First-principles data

Task: estimate the r2SCAN result for Cs₂CoO₃ (C2/m).
Answer: calculated density 4.72 g/cc, decomposition energy (negative if stable) 33 meV per atom and cohesive energy 3.87 eV/atom

Q: What does PBE give for Cs4S (P63/mmc)?
A: The magnetic moment per atom is 0.00 μB/atom.

Q: What does r2SCANh give for Ra2AcBiO6 (C2/m)?
A: The calculated minimum direct band gap is 3.77 eV, the calculated density is 9.03 g/cc and the decomposition energy (negative if stable) is -76 meV per atom.

Task: estimate the r2SCAN result for cesium hexafluoronickelate(IV) (Fm3̄m).
Answer: ΔHf -2.50 eV/atom

Q: What does r2SCAN give for Hf2PtCu (Fm-3m)?
A: The ΔHf is -0.58 eV/atom.

Task: estimate the r2SCAN result for Mn₄Si (Cmcm).
Answer: maximum local moment m_max 3.33 Bohr magnetons, magnetization 0.00 T, absolute value of the spin polarization at EF 0.0 % and energy by which FM order is favored over the best competing order -183 meV per magnetic atom

Q: What does PBE give for LuCu2 (Imma)?
A: The average volume per atom is 17.1 Å³/atom.

Q: What does r2SCAN+U give for KPbFe₂O₃F₃ (Pc)?
A: The average volume per atom is 13.0 Å³/atom.

Task: estimate the PBE force theorem result for Fe₂Ga₉ (I4/mmm) (transition: Néel).
Answer: Curie-Weiss temperature ΘCW from force-theorem exchange parameters 109 K

Q: What does r2SCAN give for Re₅MnB₂ (Amm2) (spin polarization neglected)?
A: The shear modulus G is 159 GPa and the E-modulus is 418 GPa.

Task: estimate the PBEsol+DMFT at 600 K, paramagnetic result for manganese metagermanate (P2₁/c) (double counting: following, kelvin: 600).
Answer: paramagnetic bandgap Eg calculated with DMFT 3.1 eV, DMFT long-time local moment along one axis in the paramagnetic state, maximum over sites 4.8 Bohr magnetons and largest DMFT instantaneous on-site magnetic moment (z component) 4.85 Bohr magnetons

Q: What does PBE give for Be2(H2PO2)3(OH) (C2)?
A: The magnetic moment per atom is 0.00 μB/atom.

Q: What does r2SCAN give for Fe₆Zn₂CN (Amm2)?
A: The maximum local moment m_max is 2.48 Bohr magnetons, the magnetization is 0.00 T, the absolute value of the spin polarization at EF is 0.0 % and the energy by which FM order is favored over the best competing order is -57 meV per magnetic atom.

Q: What does r2SCAN+rVV10 give for Pd₃As₅Br₂₁ (P1̄)?
A: The calculated density is 4.36 g/cc, the decomposition energy (negative if stable) is 23 meV per atom and the cohesive energy is 2.49 eV/atom.

Task: estimate the r2SCAN+rVV10 result for Rb2I3Br3 (P21/m).
Answer: magnetic moment per atom 0.00 μB/atom

Q: What does r2SCAN give for lithium barium fluoride (Pm3̄m)?
A: The εp of occupied Ba states is -8.58 eV and the energy gap from the top of the Ba p band up to the bottom of the F p band is 5.23 eV.